zirconium manganese germanide ZrMnGe₂ [P4/nmm] by r²SCAN -> V/N 17.2 Å³ per atom
calcium pyrosulfate (CaS₂O₇) [P1̄] by HSE -> theoretical lowest direct bandgap 7.70 eV, theoretical energy gap including spin-orbit interaction 7.68 eV